compound & space group & theory & result \\
\hline
barium zinc germanide BaZnGe & P6$_3$/mmc & r²SCAN & average partial charge on barium by Bader partitioning 1.26 e; average partial charge on zinc by Bader partitioning -0.11 e; average partial charge on germanium by Bader partitioning -1.16 e \\
SrCu4Ga4 & I4/m & r²SCAN & DOS at the Fermi level 0.17 per eV per atom \\
Pt$_2$Mg$_4$GeSi & P$\bar{6}$m2 & r²SCAN & unscreened Drude plasma frequency ħω_p 4.30 eV; smallest principal value of unscreened ħω_p 2.13 eV; position of the lowest plasmon resonance 15.90 eV; percentage of solar radiation absorbed by an opaque slab 51 %; luminous transmittance of a 10 nm thick film 25 %; spectral width of the hyperbolic regime 0.15 eV \\
K2Na2CeO4 & C2/m & r²SCAN & Ce–O nearest-neighbor distance 2.21 Å; Na–O nearest-neighbor distance 2.28 Å; K–O nearest-neighbor distance 2.66 Å \\